Simulation summary

r²SCAN+rVV10 gives Ca2(CN2)I2 in No. 12 a formation energy of -1.38 eV/atom.